Computed values

## Ti3Co8Al (Pmmm)
SevenNet-0 (machine-learned potential) results
cell volume per atom: 12 Å3/atom

## ZnCu3Sn3SiP8 (C2)
DFT (r2SCAN) results
cell volume per atom: 20 Å3/atom

## Cs2TlSb (Imm2)
DFT-PBEsol results
cell volume per atom: 43 Å3/atom

## Ba4Sr3Ca2 (C2/m)
PET-MAD-S 1.6 (machine-learned potential) results
cell volume per atom: 56 Å3/atom